Computed values

RPBE on r2SCAN geometries predicts that Al in solid solution in HfC (Fm-3m, cubic) (rich limits set by the pure elements or spontaneous vacancies, ignoring other compounds) (remark: not checked against measurements) has an equilibrium activation energy for diffusion by the interstitial mechanism, relative to its most stable site (Hf-rich limit) of 5.23 eV and an equilibrium activation energy for diffusion by the interstitial mechanism, relative to its most stable site (C-rich limit) of 6.35 eV.
optB86b-vdW on r2SCAN geometries gives Ag in solid solution in MoC (P-6m2, hexagonal) (rich limits set by the pure elements or spontaneous vacancies, ignoring other compounds) (remark: not checked against measurements) an equilibrium activation energy for diffusion by the interstitial mechanism, relative to its most stable site (Mo-rich limit) of 8.00 eV and an equilibrium activation energy for diffusion by the interstitial mechanism, relative to its most stable site (C-rich limit) of 8.45 eV.
DFT (r2SCAN) gives Sn in solid solution in ZrB2 (P6/mmm, hexagonal) (rich limits set by the pure elements or spontaneous vacancies, ignoring other compounds) (remark: not checked against measurements; may not be converged with the cell's size; this route is in doubt) an equilibrium activation energy for diffusion by the interstitial mechanism, relative to its most stable site (Zr-rich limit) of 10.31 eV and an equilibrium activation energy for diffusion by the interstitial mechanism, relative to its most stable site (B-rich limit) of 12.12 eV.
RPBE on r2SCAN geometries gives Os in solid solution in TaN (P-6m2, hexagonal) (rich limits set by the pure elements or spontaneous vacancies, ignoring other compounds) (remark: not checked against measurements) an equilibrium activation energy for diffusion by the interstitial mechanism, relative to its most stable site (Ta-rich limit) of 9.38 eV and an equilibrium activation energy for diffusion by the interstitial mechanism, relative to its most stable site (N-rich limit) of 11.27 eV.